crystal & symmetry & method & remark & result \\
\hline
Hf$_{3}$ZrSb$_{2}$ & #12 & optPBE-vdW & - & V/N 23 Å³/atom \\
MgCd$_{3}$HgS$_{5}$ & #160 & DFT-r2SCAN & without LO-TO splitting & highest phonon wavenumber at q = 0 (without LO–TO splitting) 368 cm⁻¹ \\
IrCuAl$_{2}$ & #67 & DFT (LDA) & doubtful: it includes the strain energy of another functional's geometry & E$_{form}$ -0.7 eV/atom \\
AuAgF$_{6}$ & #148 & DFT-PBEsol & - & bulk modulus B 15 GPa \\
Er$_{3}$InO & #221 & DFT-PBEsol & - & DOS near E$_{F}$ (about ±0.2 eV) 2.602 states/eV per atom; electron spin polarization in an energy window around E$_{F}$ -93.36 %; maximum spin magnetic moment on a single atom 2.419 Bohr magnetons \\
CaSnF$_{6}$ & #12 & DFT-r2SCAN & without LO-TO splitting & highest phonon wavenumber at q = 0 (without LO–TO splitting) 629 cm⁻¹ \\
BaMgTe$_{2}$ & #160 & DFT (LDA) & doubtful: it includes the strain energy of another functional's geometry & E$_{form}$ -1.2 eV/atom \\
CdTiTa & #129 & MACE-MPA-0 (machine-learned potential) & - & elastic tensor component C$_{44}$ 54.34 GPa; Poisson's ratio (Hill) 0.360; isotropic aggregate V$_{P}$ 3.613 km s⁻¹; transverse sound velocity v$_{t}$ of the polycrystalline aggregate 1.691 km s⁻¹; Debye temperature derived from elastic moduli 212.7 K \\